Compound & Symmetry & System & Method & Remark & Result & lab value \\
\hline
Ta2SiGe & Immm & - & AM05 & - & near-Fermi-level density of states (DOS, window half-width ≈ 0.2 eV) 0.454 states/eV per atom; average band velocity magnitude at EF 7.004 10⁵ m/s & - \\
Rh2NiAgAl12 & I4/mmm & at 4 GPa & DFT (PBEsol) & - & ΔV/V0 -3.240 % & - \\
Ru2CoNiAl4 & Cmmm & -3% biaxial strain in the (001) plane & DFT (PBEsol) & - & computed energy gap 0.00 eV & - \\
W4CoAg & R-3m & - & PET-OMat-S (machine-learned potential) & - & lowest ω_opt(Γ) (< 0 if imaginary) -61.96 1/cm & - \\
cubic Rb2MnF6 & - & +1.6% biaxial strain in the (111) plane & AM05 & - & largest on-site spin moment 2.629 Bohr magnetons; strain energy Es 0.671 meV/atom; average of the two in-plane principal stresses (tension taken as positive) 0.420 GPa & - \\
BaSnCl4 & R-3m & - & WC & - & computed minimum direct energy gap 3.745 eV & - \\
In2MnF4 & I4/mmm & - & HSE06 hybrid DFT & - & net magnetic moment μ 0.71 μ_B/atom & - \\
MoSTe & R3m & +2% uniaxial strain along [1-100], other dimensions held & PET-OMat-S+D3(BJ) (machine-learned potential) & - & lowest ω_opt(Γ) (< 0 if imaginary) 163.7 1/cm & - \\
HfZrC2 & R-3m & -1% biaxial strain in the (0001) plane & PET-OMAD-S (machine-learned potential) & - & strain energy Es 3.223 meV/atom; average of the two in-plane principal stresses (tension taken as positive) -4.274 GPa & - \\
fluorite MgF2 & Fm-3m & - & r2SCAN meta-GGA & - & E_f -3.72 eV/atom & MgF2 (P42/mnm): formation enthalpy -1113 kJ/mol (298 K) \\
CoNi4Si10 & C2/m & - & DFT (PBE) & - & E_f -0.39 eV/atom & - \\
CoMn & R-3m & +2.4% shear strain between [11-20] and [0001] & LDA (VWN) & doubtful & largest on-site spin moment 0.000 Bohr magnetons & - \\
Ge3Si & C2/m & -2% biaxial strain in the (001) plane & Tersoff (force field) & without LO-TO splitting & ω_max(Γ) 519 1/cm & - \\
Pt3Se2Te4 & C2/m & C2/m order with 39% unlike pairs & r2SCAN+D3(BJ) & - & density ρ 9.678 g cm⁻³; average nearest-neighbour interatomic distance 2.609 Å; unit cell dimension a 12.68 Å; b lattice parameter 3.940 Å; unit-cell parameter c 8.663 Å; interaxial angle β in the conventional cell 96.00 ° & - \\
zinc blende MgSe & - & - & PET-OMat-S (machine-learned potential) & - & vL (polycrystal) 4.556 km s⁻¹; transverse elastic wave velocity in the polycrystal 2.208 km s⁻¹; Debye temperature ΘD from the average sound velocity 246.3 K & - \\
Mg3ZnO4 & Imm2 & -1% uniaxial strain along [100] & DFT (PBE) & - & electron effective mass m* 0.31 m_e & - \\